## MgPd5 (P-62m, #189), keeping the Pd5Zn lattice
DFT-PBEsol results
Drude plasma energy (mean over directions): 4.043 eV
Drude plasma energy (in the basal plane): 4.214 eV
Drude plasma energy (along c): 3.675 eV
resistivity times mean free path, ρλ (mean over directions): 11.35 10⁻¹⁶ Ω m²
resistivity times mean free path, ρλ (in the basal plane): 10.69 10⁻¹⁶ Ω m²
resistivity times mean free path, ρλ (along c): 12.94 10⁻¹⁶ Ω m²

## ZnIrLa (P-6m2, #187), uniaxial [1-100] strain of +2.4%, laterally clamped
HSEsol results
calculated band gap: 0.00 eV